MoOBr2/Mo(111) adsorption system by rev-vdW-DF2 → d_min(Mo_ads-Mo_surf) 2.57 Å, d(Br_ads–Mo_surf), shortest 2.54 Å, d(O_ads–Mo_surf), shortest 2.03 Å, d_max(Mo-Br) within the adsorbate 2.73 Å, Mo–O bond length in the adsorbate 1.99 Å